Compound, Space group, Method, Remark, E_form [eV/atom]
Li2CdSiTe2Se2, C2, rMS-RPBEl, -, -0.7
BaLa2O2, I4/mmm, MACE-MPA-0 (machine-learned potential), -, -2.4
ScTaCr4, F-43m, r²SCAN+rVV10, doubtful: the reference from which the result counts may be unsound, 0.2
CaLa2Ru, C2/m, DFT-r2SCAN, -, -0.2